DFT results

substrate-free ZrO2 film 6 cation layers thick, cut parallel to the (100) plane of the monoclinic P21/c crystal, 2 N substituted for 3 O, 1× per 28 Å² surface cell on each side; r2SCAN+rVV10 (remark: not checked against measurements); mean bond length of N bound to 4 cations (inside the film) 2.11 Å; mean Bader charge of N bound to 4 cations (inside the film) -1.58 e
a free-standing (0001) film of 4 cation layers cut from layered hexagonal (P63/mmc) AlN, indexed on a 3.3 × 3.3 × 4.1 Å cell, bare; r2SCAN+rVV10 (remark: not checked against measurements); mean bond length of N bound to 4 cations (at the surface) 1.95 Å; mean Bader charge of N bound to 4 cations (at the surface) -2.40 e
substrate-free Hf0.5Zr0.5O2 film 6 cation layers thick, cut parallel to the (001) plane of the monoclinic P21/c crystal, ordering: alternating Hf/Zr planes, surface substitution: O → NH, 2 per face per cell, cell area: 27 Å²; r2SCAN+rVV10 (remark: not checked against measurements); mean bond length of N bound to 4 cations (inside the film) 2.12 Å; mean Bader charge of N bound to 4 cations (inside the film) -1.67 e